the oxygen interstitial (O_i) in the vicinity of the SiO2–4H-SiC(1-100) interface (0.1 Å into the amorphous SiO2 from interface 2, bonded to 3 Si at charge +2, bonded to 2 Si at charge -2) was studied in DFT (r2SCAN) (remark: one site in one model; includes a wider rearrangement of the stack; the defect moves or rebonds away from this site; its depth differs with its charge; the same calculation in HSE06 missed its lab check), where its transition level above valence band of 4H-SiC (+2/+1) equals 0.30 eV.